Computed values

Mg incorporated on the Sr sublattice (MgSr) in infinite-layer SrCuO$_2$ (space group P4/mmm) (1 of 8 replaced) was studied in r2SCAN+D3(BJ), where its substitution energy E$_{sub}$ equals 2.0 eV.
Within hybrid DFT (HSE06), Ge incorporated on the Al sublattice (GeAl) in SrGa$_3$Al$_4$ (space group P4/mmm) (1 of 16 replaced) (remark: doubtful) is found to have a substitution energy E$_{sub}$ of 0.4 eV.
Within r2SCAN-L, Y$_2$Pt$_2$Pd$_4$B (space group I4/mmm) is found to have a mean density of states in a window of roughly ±0.4 eV centred on E$_F$ of 0.351 states/eV per atom.
Within OFR2, Pd$_4$Au$_2$Cu$_5$ (space group C2/m) (remark: doubtful: it includes the strain energy of another functional's geometry) is found to have an enthalpy of formation of -0.1 eV per atom.
CuSiAsS (11$\bar{2}$0) (space group R3m) (3.8-Å-thick slab) was studied in PET-OMAD-S (machine-learned potential), where its E$_{surf}$ equals 0.5 J/m^2.
Within DFT (r2SCAN), Au3Al (space group Fmmm) is found to have a volume of 17 Å³ per atom.
Within hybrid DFT (HSE06), N incorporated on the O sublattice (N$_\text{O}$) (site 1 of 3) in Sr$_3$V$_2$O$_5$H$_2$ (space group Immm) (doped with 5% nitrogen) (remark: not the ground state) is found to have a net magnetic moment of the simulation cell (spin only) of 15 Bohr magnetons and a maximum atom-resolved spin moment of 1.486 Bohr magnetons.
Sc substituting for W in NiWO4 (space group P2/c) (1 in 4) was studied in B3LYP (remark: not the ground state), where its net magnetic moment of the simulation cell (spin only) equals 5 Bohr magnetons and its maximum atom-resolved spin moment equals 1.672 Bohr magnetons.
BaSrCrO$_4$ (110) (space group P2$_1$/m) (8.0-Å-thick slab) was studied in DFT (PBEsol), where its conduction band minimum below the vacuum level equals 1.6 eV.
Within DFT (LDA), a neutral Ga antisite on the P site (GaP) (site 4 of 4) in GaAl$_6$P$_4$As$_3$ (space group R3m) (calculated in a cell of 42 atoms) (remark: doubtful: the moment doesn't fit the electron count, so bands are partly filled on this k-mesh) is found to have a calculated widest band gap in the vicinity of the Fermi level of 0.497 eV and a calculated E$_{LUMO}$ − E$_{HOMO}$ of 0.000 eV.
Within DFT (PBEsol), bismuth tungstate (Bi$_2$WO$_6$) (space group C2/m) (remark: doubtful) is found to have a m$_e$* of 2.24 m_e.
Within HSE12s, ZrNb$_4$Mn$_5$ (101) (space group P4/mmm) (6.0-Å-thick slab) is found to have a calculated band gap of 0.0 eV.
A neutral Li vacancy (site 2 of 3) in Li3BiO4 (space group P2/c) (32-atom cell, from the pure elements) was studied in vdW-DF-cx (remark: doubtful: it includes the strain energy of another functional's geometry), where its defect formation energy equals 5.0 eV.
Within DFT (PBEsol), a v_Nd[0] center in NdNi2B2C (space group I4/mmm) (30-atom host supercell) is found to have an average nearest-neighbor outward relaxation at the defect site of 0.034 Å and a displacement d$_{max}$ of the most displaced host atom of 0.085 Å.
V substituting for In (site 2 of 2) in InSb-IV (space group Cmcm) (1 in 12) was studied in DFT (PBEsol), where its mean density of states in a window of roughly ±0.4 eV centred on E$_F$ equals 0.438 states/eV per atom, its degree of spin polarisation around E$_F$ equals 16.58 %, its net magnetic moment of the simulation cell (spin only) equals 2.587 Bohr magnetons and its maximum atom-resolved spin moment equals 2.449 Bohr magnetons.
Within hybrid DFT (HSE06), a neutral Rh vacancy defect (VRh) (site 1 of 3) in Ti$_4$Rh$_5$Cu (space group P4/mmm) (calculated in a cell of 40 atoms) is found to have a mean density of states in a window of roughly ±0.4 eV centred on E$_F$ of 0.484 states/eV per atom.